Calculated properties

Calculations on bismuthinite (bismuth sulfide) (uniaxial [001] strain of -2.4%, laterally clamped) with r2SCAN+D3(BJ) (remark: without LO-TO splitting) yield an ω$_{max}$(Γ) of 307 1/cm.
Calculations on Cs2SrF4 in I4/mmm (at 4 GPa) with DFT (PBEsol) (remark: without LO-TO splitting) yield an ω$_{max}$(Γ) of 440 1/cm.
With PET-OMAD-S+D3(BJ) (machine-learned potential), we obtain for ordered Ga$_{0.2}$Al$_{0.8}$Sb in I$\bar{4}$m2, No. 119 (remark: without LO-TO splitting) an ω$_{max}$(Γ) of 350 1/cm.
With MACE-MPA-0 (machine-learned potential), we obtain for BeCdZn$_2$Te$_4$ in R3m, No. 160 (remark: without LO-TO splitting) an ω$_{max}$(Γ) of 469 1/cm.
With MACE-MPA-0 (machine-learned potential), we obtain for CrCoPt2 in P4/mmm (remark: without LO-TO splitting) an ω$_{max}$(Γ) of 224 1/cm.
Calculations on Cu$_2$InGaSeTe$_3$ in P1, No. 1 (6 GPa) with hybrid DFT (HSE06) (remark: without LO-TO splitting) yield an ω$_{max}$(Γ) of 253 1/cm.
Calculations on YTeBr in Pmmn, No. 59 (+1% equibiaxial strain in (001)) with PET-MAD-S 1.6+D3(BJ) (machine-learned potential) (remark: without LO-TO splitting) yield an ω$_{max}$(Γ) of 193 1/cm.
With PBEsol+D3, we obtain for chalcopyrite copper aluminum ditelluride (remark: without LO-TO splitting) an ω$_{max}$(Γ) of 334 1/cm.
With DFT (r2SCAN), we obtain for V$_2$CuS$_4$ in Imm2, No. 44 (20 GPa) (remark: without LO-TO splitting) an ω$_{max}$(Γ) of 507 1/cm.
Calculations on CaZrSn2O7 in C2 with DFT (PBEsol) (remark: without LO-TO splitting) yield an ω$_{max}$(Γ) of 810 1/cm.
With hybrid DFT (HSE06), we obtain for Ti$_3$SnO$_8$ in P$\bar{4}$3m, No. 215 (remark: without LO-TO splitting) an ω$_{max}$(Γ) of 804 1/cm.
Calculations on SrZnGa in P6$_3$/mmc, No. 194 with DFT (r2SCAN) (remark: without LO-TO splitting) yield an ω$_{max}$(Γ) of 178 1/cm.
Calculations on In$_3$C$_2$ in R$\bar{3}$m, No. 166 with DFT (PBEsol) (remark: without LO-TO splitting) yield an ω$_{max}$(Γ) of 416 1/cm.
With r2SCAN+D3(BJ)-ATM, we obtain for Ba$_2$SrSO$_6$ in Fm$\bar{3}$m, No. 225 (remark: without LO-TO splitting) an ω$_{max}$(Γ) of 753 1/cm.
With hybrid DFT (HSE06), we obtain for TaCoIr2 in I-4m2 (remark: without LO-TO splitting) an ω$_{max}$(Γ) of 203 1/cm.
With PET-OMAD-S (machine-learned potential), we obtain for VTiSiC3 in P3m1 (+1.2% shear strain between [11-20] and [1-100]) (remark: without LO-TO splitting) an ω$_{max}$(Γ) of 780 1/cm.
Calculations on spinel magnesium indium selenide with MACE-MPA-0 (machine-learned potential) (remark: without LO-TO splitting) yield an ω$_{max}$(Γ) of 221 1/cm.
Calculations on MgLu$_2$SnO$_6$ in R$\bar{3}$, No. 148 (at the lattice parameters of MgLa$_2$SnO$_6$) with DFT (r2SCAN) (remark: without LO-TO splitting) yield an ω$_{max}$(Γ) of 630 1/cm.
With MACE-MPA-0 (machine-learned potential), we obtain for WPtCu in P4/nmm, No. 129 (-1% equibiaxial strain in (110)) (remark: without LO-TO splitting) an ω$_{max}$(Γ) of 213 1/cm.
Calculations on BaSrHgAs$_2$ in Cmc2$_1$, No. 36 (at the lattice parameters of BaSrHgP$_2$) with DFT (PBEsol) (remark: without LO-TO splitting) yield an ω$_{max}$(Γ) of 190 1/cm.
Calculations on Ti$_4$WIr$_3$ in I4/mmm, No. 139 with DFT (PBEsol) (remark: without LO-TO splitting) yield an ω$_{max}$(Γ) of 351 1/cm.
Calculations on PtSnSeS$_2$ in C2/m, No. 12 with rev-vdW-DF2 (remark: without LO-TO splitting) yield an ω$_{max}$(Γ) of 353 1/cm.
Calculations on HfTe in I4$_1$md, No. 109 with DFT (PBEsol) (remark: without LO-TO splitting) yield an ω$_{max}$(Γ) of 190 1/cm.
With PET-MAD-S 1.6 (machine-learned potential), we obtain for Mg$_2$AuSn in P4/mmm, No. 123 (remark: without LO-TO splitting) an ω$_{max}$(Γ) of 241 1/cm.
Calculations on NaBiHf$_2$O$_6$ in Imm2, No. 44 with MACE-MPA-0 (machine-learned potential) (remark: without LO-TO splitting) yield an ω$_{max}$(Γ) of 755 1/cm.
Calculations on CuHg$_2$GaTe$_4$ in I$\bar{4}$, No. 82 with DFT (PBEsol) (remark: without LO-TO splitting) yield an ω$_{max}$(Γ) of 202 1/cm.
Calculations on CuCNO in P63mc with DFT (r2SCAN) (remark: without LO-TO splitting) yield an ω$_{max}$(Γ) of 2409 1/cm.
Calculations on In$_2$Al$_2$NP$_3$ in Amm2, No. 38 with DFT (r2SCAN) (remark: without LO-TO splitting) yield an ω$_{max}$(Γ) of 589 1/cm.
Calculations on Zr2Ga in P63/mmc with vdW-DF-C09 (remark: without LO-TO splitting) yield an ω$_{max}$(Γ) of 222 1/cm.
Calculations on V2MoCr in Fm-3m (-0.75% uniaxial strain along [110]) with MACE-MPA-0 (machine-learned potential) (remark: without LO-TO splitting) yield an ω$_{max}$(Γ) of 266 1/cm.
With DFT (r2SCAN), we obtain for Ga2Al2P3Sb in P3m1 (remark: without LO-TO splitting) an ω$_{max}$(Γ) of 437 1/cm.
Calculations on NbVFe in Imma, No. 74 (ε$_{biax}$ = +2.4% in the (010) plane, all other strains zero) with DFT (PBEsol) (remark: without LO-TO splitting) yield an ω$_{max}$(Γ) of 351 1/cm.